## InNb$_{3}$S$_{6}$ [#182]
r2SCAN results
energy of formation: -1.2 eV per atom